KRhTe₂ (space group P3̄m1, trigonal); PBEsol+DMFT; largest lasting moment of a d shell in the paramagnet 0.027 μB; largest instantaneous moment of a d shell 1.132 μB